{"compound": "cobalt monoboride", "space_group": "Pnma", "method": "DFT-r2SCAN", "maximum distance from B to its first-shell neighbors [Å]": 2.128}
{"compound": "MgCd2HgTe4", "space_group": "Cm", "system": "+2.4% uniaxial strain along [001]", "method": "WC", "m_e* [m_0]": 0.07}